Calculated properties

According to r2SCAN on r2SCAN+rVV10 geometries, a C atom (in C11H10Co2O5; bonded to O and Co; one of 4 alike) of the adsorbed product of the step CCTBA → CO* + C11H10Co2O5* (CCTBA dissociates at its Co-C bond) on bare TiN(100) (coverage 0.86 per nm²) (remark: the product may have lower forms) has a net Bader charge of the carbon atom in the ground state of 0.83 e, a Bader charge on core-ionised C, counting the hole's positive charge of 0.18 e, an adsorbate Bader electron gain in the core-hole state (overstates charge transfer) of 0.87 and a full span of initial-state C 1s XPS shifts within the set of like atoms (highest − lowest) of 0.26 eV.
At the r2SCAN on r2SCAN+rVV10 geometries level, a C atom (in C6H6N; bonded to 2 C and N) of reacted aniline (split into C7H9N (with CH3 from the slab, with no bond to the surface) and H (on O)) on low-cristobalite SiO2(101) covered with OCH3 at an areal density of 4.9 nm⁻² (surface concentration Γ = 0.61 nm⁻²) (remark: other products may be lower) shows a net Bader charge of the carbon atom in the ground state of 0.43 e, a Bader charge on core-ionised C, counting the hole's positive charge of -0.84 e and an adsorbate Bader electron gain in the core-hole state (overstates charge transfer) of 0.17.
According to r2SCAN on r2SCAN+rVV10 geometries, a C atom (in C4H12HfN2; bonded to 3 H and N; one of 4 alike) of the adsorbed product of the step Hf(NMe2)3* → Hf(NMe2)2* + NMe2* (earlier: Hf(NMe2)4 dissociates at its bond to NMe2) on clean m-HfO2(-111) (surface concentration Γ = 0.76 nm⁻²) (remark: the product may have lower forms) has a net Bader charge of the carbon atom in the ground state of 0.26 e, a Bader charge on core-ionised C, counting the hole's positive charge of -0.82 e, an adsorbate Bader electron gain in the core-hole state (overstates charge transfer) of 0.18 and a full span of initial-state C 1s XPS shifts within the set of like atoms (highest − lowest) of 0.08 eV.
According to r2SCAN on r2SCAN+rVV10 geometries, a C atom (bonded to 3 H and C) of intact adsorbed EtSH on hydroxylated α-Al2O3(1-102) (4.1 terminal OH/nm², 4.1 bridging OH/nm²) (surface concentration Γ = 0.82 nm⁻²) (remark: at best metastable, as a reacted form is lower) has a net Bader charge of the carbon atom in the ground state of 0.02 e, a Bader charge on core-ionised C, counting the hole's positive charge of -1.07 e and an adsorbate Bader electron gain in the core-hole state (overstates charge transfer) of 0.11.
At the r2SCAN on r2SCAN+rVV10 geometries level, a C atom (in a molecule with no bond to the surface; bonded to 2 H, O and C) of intact adsorbed SiMe3(OEt) on (2×2)-O/Ru(0001) (0.25 ML, hcp hollow) (surface concentration Γ = 0.99 nm⁻²) shows a net Bader charge of the carbon atom in the ground state of 0.49 e, a Bader charge on core-ionised C, counting the hole's positive charge of -0.58 e and an adsorbate Bader electron gain in the core-hole state (overstates charge transfer) of 0.29.
According to r2SCAN on r2SCAN+rVV10 geometries, a C atom (bonded to 3 H and B, and to Ir of the surface; one of 3 alike) of intact adsorbed BMe3 on clean Ir(111) (surface concentration Γ = 0.98 nm⁻²) (remark: at best metastable, as a reacted form is lower) has a net Bader charge of the carbon atom in the ground state of -0.70 e, a Bader charge on core-ionised C, counting the hole's positive charge of -1.37 e and an adsorbate Bader electron gain in the core-hole state (overstates charge transfer) of 0.58.
According to r2SCAN on r2SCAN+rVV10 geometries, a C atom (in C2H6Al; bonded to 3 H and Al; one of 2 alike) of the adsorbed product of the step O-H* + AlMe3 → O-AlMe2* + CH4 on hydroxylated ZnO(10-10) surface of wurtzite with 3.0 terminal OH, 3.0 bridging OH and 3.0 H2O molecules per nm² (surface concentration Γ = 0.75 nm⁻²) (remark: the product may have lower forms) has a net Bader charge of the carbon atom in the ground state of -0.64 e, a Bader charge on core-ionised C, counting the hole's positive charge of -1.33 e, an adsorbate Bader electron gain in the core-hole state (overstates charge transfer) of 0.09 and a full span of initial-state C 1s XPS shifts within the set of like atoms (highest − lowest) of 0.05 eV.
At the r2SCAN on r2SCAN+rVV10 geometries level, a C atom (bonded to 3 H and N; C-N 1.47 Å; one of 2 alike) of intact adsorbed ZrCp(NMe2)3 on Si(100)-(2×1) with the dangling bond of every dimer atom saturated by one F (surface concentration Γ = 0.85 nm⁻²) (remark: at best metastable, as a reacted form is lower) shows a net Bader charge of the carbon atom in the ground state of 0.35 e, a Bader charge on core-ionised C, counting the hole's positive charge of -0.81 e, an adsorbate Bader electron gain in the core-hole state (overstates charge transfer) of 0.17 and a full span of initial-state C 1s XPS shifts within the set of like atoms (highest − lowest) of 0.17 eV.
At the r2SCAN on r2SCAN+rVV10 geometries level, a C atom (in C2H6N; bonded to 3 H and N; one of 2 alike) of reacted SiMe2(NMe2)2 (split into C4H12NSi (on Ga and O) and C2H6N (on Ga)) on bare β-Ga2O3(010) (coverage 0.73 per nm²) (remark: the surface is metastable, as it has a lower form; other products may be lower) shows a net Bader charge of the carbon atom in the ground state of 0.21 e, a Bader charge on core-ionised C, counting the hole's positive charge of -0.80 e, an adsorbate Bader electron gain in the core-hole state (overstates charge transfer) of 0.21 and a full span of initial-state C 1s XPS shifts within the set of like atoms (highest − lowest) of 0.08 eV.
At the r2SCAN on r2SCAN+rVV10 geometries level, a C atom (bonded to H, 2 C and Ni, and to Mo of the surface; one of 2 alike) of intact adsorbed NiCp2 on clean Mo(110) (surface concentration Γ = 0.89 nm⁻²) (remark: partly dissociated, with a bond stretched by over 18%; at best metastable, as a reacted form is lower) shows a net Bader charge of the carbon atom in the ground state of -0.28 e, a Bader charge on core-ionised C, counting the hole's positive charge of -1.15 e, an adsorbate Bader electron gain in the core-hole state (overstates charge transfer) of 0.89 and a full span of initial-state C 1s XPS shifts within the set of like atoms (highest − lowest) of 0.19 eV.
At the r2SCAN on r2SCAN+rVV10 geometries level, a C atom (bonded to O and Co, and to O of the surface) of intact adsorbed dicobalt hexacarbonyl tert-butylacetylene on clean m-ZrO2(-111) (surface concentration Γ = 0.75 nm⁻²) (remark: at best metastable, as a reacted form is lower; less sure, as electrons probably drifted into a level that the hole pulls down) shows a Bader charge on core-ionised C, counting the hole's positive charge of 0.46 e and an adsorbate Bader electron gain in the core-hole state (overstates charge transfer) of 0.71.
At the r2SCAN on r2SCAN+rVV10 geometries level, a C atom (in CH3; bonded to 3 H, and to Si of the surface; one of 2 alike) of reacted AlMe3 (split into CH3Al (on N) and 2 × CH3 (on Si)) on beta-Si3N4 (10-10) (clean surface) (surface concentration Γ = 0.76 nm⁻²) (remark: other products may be lower) shows a net Bader charge of the carbon atom in the ground state of -0.81 e, a Bader charge on core-ionised C, counting the hole's positive charge of -1.43 e, an adsorbate Bader electron gain in the core-hole state (overstates charge transfer) of 0.21 and a full span of initial-state C 1s XPS shifts within the set of like atoms (highest − lowest) of 0.12 eV.
According to DFT-r2SCAN, Al on Si's site next to interstitial C in 4H-SiC (P63mc) (4H polytype, charge -1, on the Si site with 4 C at 1.88 to 1.89 Å and the C site with 4 Si at 1.88 to 1.90 Å) has a C Bader charge (one atom, 2.6 Å from the defect center) of -2.75 e, a C Bader charge (one atom, 2.9 Å from the defect center) of -2.76 e, a Si Bader charge (one atom, 2.9 Å from the defect center) of 2.74 e, a C Bader charge (one atom, 3.1 Å from the defect center) of -2.74 e, a Si Bader charge (one atom, 3.6 Å from the defect center) of 2.71 e and a C Bader charge (one atom, 3.6 Å from the defect center) of -2.71 e.
At the r2SCAN on r2SCAN+rVV10 geometries level, a C atom (in CH3; bonded to 3 H, and to Ge of the surface) of reacted GaMe3 (split into C2H6Ga (on Ge) and CH3 (on Ge)) on Ge(100)-(2×1) with the dangling bond of every dimer atom saturated by one H (surface concentration Γ = 0.78 nm⁻²) (remark: other products may be lower) shows a net Bader charge of the carbon atom in the ground state of -0.44 e, a Bader charge on core-ionised C, counting the hole's positive charge of -1.25 e and an adsorbate Bader electron gain in the core-hole state (overstates charge transfer) of 0.45.
At the r2SCAN on r2SCAN+rVV10 geometries level, a C atom (bonded to O, and to Ga of the surface) of intact adsorbed CO on pristine In0.5Ga0.5As(110) (surface concentration Γ = 0.69 nm⁻²) (remark: the alloy is an ordered stand-in; less sure, as electrons probably drifted into a level that the hole pulls down) shows a Bader charge on core-ionised C, counting the hole's positive charge of 0.47 e and an adsorbate Bader electron gain in the core-hole state (overstates charge transfer) of 0.94.